Calculated properties

Within DD-r2SCANH, C5 Fe1 O5 in C2/c (under an applied pressure of 1.5 GPa) is found to have a calculated smallest direct gap of 6.533 eV.
Within HSE06, SrPbNb4O12 in P2/m (on the lattice of BaSrNb4O12) is found to have a calculated smallest direct gap of 4.430 eV.
Within HSE06, Mg2 Se5 Sn1 Sr2 in I4mm is found to have a calculated smallest direct gap of 1.123 eV.
Within r2SCAN, Pb3SnS4 in C2/c (-1.5% uniaxial strain along [001], other dimensions held) is found to have a calculated smallest direct gap of 0.188 eV.
Within sX-LDA, Se2 Te1 Zn1 in C2/m (same cell size and shape as HgTeSe<sub>2</sub>) is found to have a calculated smallest direct gap of 0.402 eV.
Experiment gives Na0.5Bi0.5TiO3 (alloy, R3c) an optical gap of 3.03 eV (ceramic, direct-gap Tauc plot, UV-visible Tauc plot). Bi1 Na1 O6 Ti2 in C2/c was studied in r2SCAN, where its calculated smallest direct gap equals 3.673 eV.
Within HSE06, RhC<sub>6</sub>N<sub>6</sub>H<sub>3</sub> in P-31m ((0001) biaxial strain, ε<sub>∥</sub> = +2.4%, ε<sub>⊥</sub> = 0) is found to have a calculated smallest direct gap of 6.830 eV, a hole mass (harmonic mean over directions) of 3.247 m_e, an energy relative to the unstrained cell of 5.660 meV/atom and a mean in-plane stress, positive in tension of 2.661 GPa.
Within GW (G0W0@PBE), S1 Se1 Sn1 in P6<sub>3</sub>mc (+2% isotropic strain within the (0001) plane) is found to have a calculated smallest direct gap of 1.634 eV.
Pb2 S1 Sn1 Sr1 Te3 in Pm (under uniaxial strain of +1% in the [100] direction) was studied in HSE06, where its calculated smallest direct gap equals 1.321 eV, its hole mass (harmonic mean over directions) equals 0.154 m_e, its energy relative to the unstrained cell equals 0.336 meV/atom and its uniaxial stress, positive in tension equals 0.330 GPa.
Within r2SCAN+rVV10, C<sub>10</sub>H<sub>6</sub>Ga<sub>2</sub>F<sub>4</sub>N<sub>4</sub> in C2/m is found to have a calculated smallest direct gap of 4.052 eV.
CSe2 in Pnma was studied in HSE06, where its calculated smallest direct gap equals 2.919 eV.
Within B3LYP, C1 I4 in I-42m (under uniaxial strain of +1.6% in the [110] direction) is found to have a calculated smallest direct gap of 2.354 eV.